DFT results

[PET-OMat-S (machine-learned potential)] ordered YPdCd0.5Hg0.5Ge2 (C222) (remark: doubtful: the cell and its end members may not have kept one structure): E_mix (ref. YPdCdGe2 and YPdHgGe2, both I-4m2) = 1.060 meV atom⁻¹